Relaxed structures from a DFT study of a vacancy of Al next to a vacancy of As in AlAs (F-43m)

They can include metastable forms, forms that only their symmetry keeps from distorting, and reference structures, such as a clean host or a free molecule. Many lattices were held, and may come from another functional. Learned potentials proposed many of the starting structures, and made any amorphous part.

A supercell with the defect (107 Al and 107 As atoms), relaxed in r2SCAN:
214
Lattice="0 0 17.0359 0 17.0361 0 -17.0361 0 0" pbc="T T T"
Al -11.376 5.66 0.006
Al -0.009 11.323 0.009
Al -5.714 17.028 0.008
Al -14.288 2.748 0.081
As -15.774 1.267 1.299
As -4.27 1.475 1.349
As -15.563 12.77 1.349
As -9.949 1.424 1.414
As -12.799 4.238 1.407
As -1.412 4.238 1.412
As -7.114 4.275 1.405
As -15.613 7.087 1.415
As -9.942 7.094 1.414
As -4.258 7.092 1.421
As -12.762 9.923 1.406
As -7.106 9.931 1.424
As -1.415 9.903 1.415
As -9.946 12.78 1.42
As -4.264 12.772 1.442
As -12.8 15.626 1.41
As -7.133 15.622 1.414
Al -14.222 0.123 2.731
Al -16.915 2.818 2.735
Al -8.544 0.016 2.842
Al -11.371 2.85 2.837
Al -5.701 2.871 2.83
Al -14.186 5.666 2.837
Al -8.526 5.684 2.842
Al -2.817 5.662 2.817
Al -17.02 8.492 2.843
Al -11.351 8.511 2.842
Al -5.672 8.512 2.835
Al -14.166 11.336 2.83
Al -2.817 11.314 2.818
Al -8.524 11.364 2.834
Al -11.376 14.221 2.815
Al -5.722 14.219 2.817
Al -3.144 0.371 3.142
Al -16.665 13.891 3.145
As -12.774 1.419 4.258
As -7.099 1.426 4.253
As -1.35 1.474 4.269
As -15.618 4.264 4.259
As -9.94 4.262 4.259
As -4.253 4.262 4.252
As -12.774 7.096 4.259
As -7.095 7.101 4.257
As -1.421 7.092 4.258
As -15.611 9.938 4.254
As -9.935 9.941 4.257
As -4.255 9.946 4.255
As -12.775 12.785 4.251
As -7.09 12.781 4.255
As -1.442 12.771 4.265
As -9.946 15.616 4.256
As -4.264 15.594 4.264
As -15.563 15.687 4.266
Al -11.358 0.013 5.673
Al -5.706 0.018 5.705
Al -14.19 2.846 5.664
Al -8.524 2.847 5.682
Al -2.831 2.871 5.701
Al -17.024 5.679 5.675
Al -11.357 5.679 5.683
Al -5.678 5.68 5.678
Al -14.188 8.512 5.683
Al -8.517 8.52 5.678
Al -2.835 8.512 5.673
Al -17.019 11.329 5.707
Al -11.356 11.359 5.677
Al -5.676 11.36 5.676
Al -14.166 14.206 5.7
Al -8.524 14.202 5.672
Al -2.817 14.218 5.722
Al -0.009 17.027 5.713
As -15.612 1.424 7.097
As -9.938 1.422 7.102
As -4.254 1.425 7.099
As -12.777 4.259 7.099
As -7.097 4.263 7.097
As -1.406 4.274 7.114
As -15.613 7.099 7.103
As -9.934 7.102 7.098
As -4.257 7.101 7.096
As -12.773 9.939 7.097
As -7.095 9.941 7.094
As -1.424 9.929 7.107
As -15.611 12.782 7.098
As -9.935 12.779 7.095
As -4.255 12.781 7.09
As -12.762 15.63 7.113
As -7.106 15.612 7.105
As -1.415 15.621 7.133
Al -14.198 0.004 8.53
Al -8.526 0.008 8.526
Al -2.843 0.016 8.544
Al -17.031 2.837 8.531
Al -11.365 2.839 8.526
Al -5.682 2.847 8.525
Al -14.197 5.671 8.526
Al -8.521 5.679 8.521
Al -2.841 5.684 8.527
Al -17.028 8.509 8.527
Al -11.357 8.515 8.521
Al -5.678 8.519 8.517
Al -14.188 11.353 8.524
Al -8.517 11.358 8.516
Al -2.835 11.363 8.524
Al -17.02 14.193 8.544
Al -11.352 14.194 8.525
Al -5.673 14.201 8.524
As -12.784 1.424 9.949
As -7.103 1.422 9.938
As -1.414 1.423 9.949
As -9.94 4.26 9.94
As -4.258 4.261 9.941
As -12.777 7.096 9.94
As -7.098 7.101 9.935
As -1.413 7.092 9.944
As -15.613 9.934 9.937
As -9.934 9.938 9.934
As -4.257 9.94 9.935
As -12.774 12.777 9.94
As -7.095 12.779 9.934
As -1.421 12.778 9.944
As -15.613 15.621 9.949
As -9.942 15.622 9.942
As -4.258 15.616 9.944
As -15.612 4.252 9.95
Al -17.027 0.008 11.387
Al -5.673 0.013 11.358
Al -14.22 2.816 11.395
Al -8.526 2.839 11.365
Al -2.836 2.849 11.372
Al -11.367 5.669 11.367
Al -5.682 5.678 11.358
Al -0.005 5.658 11.378
Al -14.197 8.51 11.365
Al -8.521 8.515 11.357
Al -2.841 8.509 11.352
Al -17.023 11.362 11.357
Al -11.357 11.353 11.357
Al -5.678 11.358 11.356
Al -14.186 14.199 11.37
Al -8.526 14.194 11.352
Al -2.817 14.219 11.374
Al -11.376 17.031 11.376
As -15.627 1.409 12.823
As -9.951 1.424 12.783
As -4.257 1.418 12.774
As -1.406 4.235 12.801
As -12.786 4.251 12.785
As -7.099 4.258 12.778
As -15.612 7.086 12.784
As -9.94 7.096 12.777
As -4.259 7.095 12.775
As -12.777 9.937 12.777
As -7.097 9.939 12.773
As -1.406 9.922 12.762
As -15.617 12.777 12.772
As -9.941 12.777 12.774
As -4.253 12.784 12.774
As -12.799 15.629 12.798
As -7.114 15.631 12.761
As -1.412 15.624 12.798
Al -8.531 0.005 14.198
Al -2.731 0.12 14.221
Al -11.395 2.816 14.22
Al -5.663 2.845 14.191
Al -14.22 5.641 14.22
Al -8.526 5.671 14.197
Al -2.835 5.664 14.187
Al -17.031 8.505 14.199
Al -11.365 8.51 14.197
Al -5.682 8.511 14.189
Al -2.831 11.335 14.165
Al -14.19 11.372 14.19
Al -8.524 11.353 14.189
Al -11.371 14.199 14.186
Al -5.701 14.206 14.165
Al -16.915 14.301 14.218
Al -0.079 2.746 14.29
Al -14.288 16.956 14.288
As -12.824 1.409 15.627
As -7.098 1.425 15.611
As -15.627 4.213 15.627
As -9.951 4.253 15.612
As -4.257 4.262 15.618
As -12.784 7.087 15.612
As -7.103 7.098 15.614
As -1.414 7.087 15.613
As -15.612 9.939 15.612
As -9.938 9.934 15.614
As -4.254 9.937 15.611
As -12.774 12.779 15.617
As -7.099 12.783 15.61
As -1.351 12.767 15.561
As -9.949 15.622 15.612
As -4.27 15.687 15.561
As -1.298 1.262 15.774
As -15.774 15.737 15.769
Al -3.144 13.894 16.665
Al -2.731 2.814 16.916
Al -14.221 14.306 16.913
Al -11.388 0.009 17.027
Al -8.531 2.838 17.031
Al -17.027 5.649 17.028
Al -5.673 5.678 17.023
Al -14.198 8.506 17.032
Al -8.526 8.51 17.028
Al -2.843 8.492 17.02
Al -5.705 11.331 17.018
Al -11.358 11.363 17.023
Al -8.544 14.194 17.02
